Simulation summary

Task: estimate the r2SCAN result for Cu_In⁰ in CuIn3La3Pd2 (space group P31m) (27 atoms/cell).
Answer: electronic density of states near the Fermi level (within about 0.4 eV) 0.586 states/eV per atom

Task: estimate the r2SCAN+SOC result for C4HfTi2W (space group R-3m).
Answer: electronic density of states near the Fermi level (within about 0.4 eV) 0.258 states/eV per atom

Q: What does r2SCAN give for Be_Pt in Cu3Au-type Pt3Ti (site fraction 1/24)?
A: The electronic density of states near the Fermi level (within about 0.4 eV) is 0.826 states/eV per atom.

Task: estimate the HSE06 result for HfZrW4 (space group F-43m).
Answer: electronic density of states near the Fermi level (within about 0.4 eV) 0.312 states/eV per atom, polycrystalline shear modulus in the Voigt-Reuss-Hill approximation 106.3 GPa, Hill-averaged Young's modulus 276.9 GPa, stiffness matrix element C11 354.6 GPa, stiffness matrix element C12 173.2 GPa and stiffness matrix element C44 118.2 GPa

Task: estimate the HSE06 result for In_Au in Au4Ti (space group C2/m) (site fraction 1/24) (remark: doubtful: the average over energy may be far from the value at the Fermi level itself, and can even change the other way).
Answer: electronic density of states near the Fermi level (within about 0.4 eV) 0.512 states/eV per atom

Q: What does PBEsol give for Ca_Mg (next to 5 Mg, 8 Rh and 1 Sc) in Mg4Rh5Sc (space group P4/mmm) (site fraction 1/16)?
A: The electronic density of states near the Fermi level (within about 0.4 eV) is 0.581 states/eV per atom.

Task: estimate the HSE06 result for InIr2Ti2 (space group P4/mbm).
Answer: electronic density of states near the Fermi level (within about 0.4 eV) 0.506 states/eV per atom

Task: estimate the rev-vdW-DF2 result for Ga_Si (next to 2 Hf, 2 Mo and 2 Pt) in HfMoPt4Si6 (space group Pm) (site fraction 1/12).
Answer: electronic density of states near the Fermi level (within about 0.4 eV) 0.320 states/eV per atom